Calculated properties

* Ta4AuC2S in P-6m2: DFT (PBEsol) bulk modulus B 236 GPa
* lithium magnesium zinc arsenide (Li$_2$MgZnAs$_2$) in P$\bar{4}$m2, No. 115, (1,1) superlattice: DFT (PBEsol) bulk modulus B 54 GPa
* intermetallic Ir$_2$AuZn$_4$ in Cmmm, No. 65: SevenNet-l3i5 (machine-learned potential) bulk modulus B 155 GPa
* SnGe$_2$SeTe$_2$ in P3m1, No. 156: rVV10 bulk modulus B 34 GPa
* BaTlSe$_6$I in P$\bar{6}$m2, No. 187: DFT (PBEsol) bulk modulus B 22 GPa
* intermetallic VMo$_4$ in R$\bar{3}$m, No. 166: DFT (PBEsol) bulk modulus B 266 GPa
* cesium rubidium thallium bromide (Cs$_2$Rb$_2$TlBr$_5$) in C2, No. 5: r2SCAN meta-GGA bulk modulus B 13 GPa
* lutetium indium gallium nitride (LuIn$_3$GaN$_5$) in R3m, No. 160: DFT (PBEsol) bulk modulus B 139 GPa
* Rb$_2$SO$_2$F$_4$ in I4/mmm, No. 139: HSE06 hybrid DFT bulk modulus B 19 GPa
* radium strontium oxide (Ra$_3$SrO$_4$) in Cmmm, No. 65: DFT (PBEsol) bulk modulus B 73 GPa
* Ca4Ir3RhAg2 in Cm: DFT (PBEsol) bulk modulus B 95 GPa
* intermetallic Mg$_2$CoSn in P6$_3$/mmc, No. 194: HSE06 hybrid DFT bulk modulus B 82 GPa
* MgGa2Se4 in Fd-3m: MACE-MPA-0 (machine-learned potential) bulk modulus B 62 GPa
* Ba3Mg3Sb2AsH3 in R3: MACE-MPA-0 (machine-learned potential) bulk modulus B 34 GPa
* yttrium rhodium silicide (Y$_2$RhSi) in Amm2, No. 38: MACE-MPA-0 (machine-learned potential) bulk modulus B 83 GPa
* CGe$_2$Si$_2$ in Imm2, No. 44: PET-OMAD-S (machine-learned potential) bulk modulus B 107 GPa